DFT results

* scandium hafnium titanium nitride Sc3HfTi2N6 (No. 12): r²SCAN λ_dip (reflectance) 570 nm, dip reflectivity R_dip 12 %
* Sc-Ru-Ir compound Sc4RuIr (No. 123): r²SCAN λ_dip (reflectance) 460 nm, dip reflectivity R_dip 37 %
* Y2ScMgO (P4/mmm): r²SCAN λ_dip (reflectance) 410 nm, dip reflectivity R_dip 43 %
* Ba-Ag-Zn compound BaAg2Zn3 (No. 191): r²SCAN λ_dip (reflectance) 580 nm, dip reflectivity R_dip 70 %
* Nb-Mn-Fe compound NbMnFe4 (No. 216): r²SCAN λ_dip (reflectance) 420 nm, dip reflectivity R_dip 49 %
* Mg-Ni-Zn compound MgNiZn4 (No. 51): r²SCAN λ_dip (reflectance) 630 nm, dip reflectivity R_dip 59 %
* V-Mn-Ni compound V6MnNi (No. 200): r²SCAN λ_dip (reflectance) 400 nm, dip reflectivity R_dip 56 %
* zirconium oxide Zr3O2 (No. 167): r²SCAN λ_dip (reflectance) 420 nm, dip reflectivity R_dip 44 %